compound, space group, functional, maximum local spin moment [μB]
Rb2PdNi3O6, "C2/m, no. 12", PBE+U, 1.740